First-principles data

Calculations on the short-circuited Pt/PbTiO<sub>3</sub>/Pt heterostructure (tetragonal P4mm film, all layers (001)-oriented) (17 cation planes thick, ending in TiO2, fcc Pt strained to fit the film, abrupt single-domain model, with Sn in place of all the outermost cations at its top interface) with LDA on r²SCAN+rVV10 geometries (remark: not checked against measurements; carriers spilled into the film in r2SCAN+rVV10, so barriers and fields reflect a pinned band edge, not the interface; such voltages were far off in lab checks, mostly with the wrong sign) yield a V<sub>bi</sub> at D = 0 (top electron barrier minus bottom) of 0.68 V.
Calculations on an MFM capacitor at V = 0 (film: Pca21 Hf<sub>0.5</sub>Zr<sub>0.5</sub>O<sub>2</sub> (111), both electrodes: Ru (0001)) (6 cation planes thick, ordered alloy, hcp Ru strained to fit the film, abrupt single-domain model, polarization counted from cubic fluorite, with W in place of all the outermost cations and 1 O added for each outermost cation at its top interface) with LDA on r²SCAN+rVV10 geometries (remark: not checked against measurements; such voltages were far off in lab checks, mostly with the wrong sign) yield a V<sub>bi</sub> at D = 0 (top electron barrier minus bottom) of -0.25 V.